Within DFT (r2SCAN), an O atom (bonded to 1 In, 1 Ga and 1 Zn; to 1 In, 1 Ga and 2 Zn without the defect; 3.30 Å from the defect) at an O vacancy with one H 2.4 Å away (charge -1; as H on metal; the missing O was bonded to 1 In, 1 Ga and 2 Zn; the metals nearest to the vacant site are In at 1.7 Å, In at 1.9 Å, Ga at 2.5 Å, In at 2.5 Å and In at 3.4 Å) in amorphous In-Ga-Zn oxide (In:Ga:Zn = 3:2:1) (remark: such values missed their lab check; a learned potential made the glass; it may ionize in a larger cell; metals trap two of the electrons, and in HSE06 such forms are almost never as stable as charge +1) is found to have a ¹⁷O quadrupole coupling C_Q (eQV_zz/h) of -3.98 MHz and an electric field gradient asymmetry parameter of 0.72.
Within DFT (r2SCAN), Re migration by the vacancy mechanism in VN in P-6m2 (on V's site, paired with a vacancy of V) (remark: this method missed its lab check) is found to have an Ea for diffusion at constant cv of 2.71 eV.
Within r²SCAN+rVV10, the reaction N2H4 → NHNH2* + H* (dissociative adsorption) on bare Cu(111) (0.88 nm² cell) is found to have a Bader charge of reacting Cu (TS) of 0.24 e, a Bader charge of reacting N (TS) of -0.69 e and a Bader charge of reacting H (TS) of -0.06 e.
[Sc(H3SiO4)(OH)(H2O)4]⁺(aq) (octahedral, singlet, ligand bound by 1 O, protonated at O ×3; ligand, in any protonation state: silicate) was studied in B3LYP-D4/C-PCM with no outer waters (remark: a structure keeps a stray imaginary mode), where its O–H bond length for the most positively charged H equals 0.971 Å, its zero-point vibrational energy equals 409.8 kJ/mol and its coordination number of Sc equals 6.
Within LAK on r²SCAN geometries, an In atom (bonded to 6 O; 3.49 Å from the defect) at interstitial H (charge -1; as a hydroxyl; nearest metals In at 2.6 Å, In at 2.7 Å, In at 2.9 Å, In at 3.2 Å and In at 3.2 Å) in amorphous form of In2O3 (remark: such values missed their lab check, which had only other elements; a learned potential made the glass; metals trap two of the electrons, and in HSE06 such forms are almost never as stable as charge +1; includes a lasting rearrangement of the glass) is found to have a ¹¹⁵In nuclear quadrupole coupling constant (C_Q) of 241 MHz.
Sr-Sn co-doped h-BN-like GaN (16.7% Sr, 16.7% Sn of cation sites), constrained to be planar (stress-free, one quasi-random Ga32Sr8Sn8N48 cell) was studied in r²SCAN+rVV10 (remark: the same calculation in HSE06 missed its lab check), where its theoretical band gap (counting any defect levels) equals 0.6 eV.
SiHCl3(ads) → SiHCl2(ads) + Cl(ads) on Si-terminated IrSi(011), axes b < a < c, at an Si precoverage of 7.6 nm⁻² (1.57 nm² cell) was studied in harmonic transition-state theory on RPBE//rev-vdW-DF2 (remark: the surface itself rearranges; a pose with a barely broken bond is lower; an adsorbed state may be short-lived; the saddle is mainly another motion than the bond's breaking), where its lg(k_rev/s⁻¹) at 300 °C, site-normalised, unit coverages equals 0.5.
An O atom (bonded to 2 Ga and 2 Zn at 1.85 to 2.13 Å) in amorphous Ga-Zn mixed oxide with a molar Ga-to-Zn ratio of 5:1 (defect-free, quenched sample 6) was studied in DFT (r2SCAN) (remark: such values missed their lab check; a learned potential made the glass), where its ¹⁷O quadrupole coupling C_Q (eQV_zz/h) equals 3.66 MHz and its electric field gradient asymmetry parameter equals 0.74.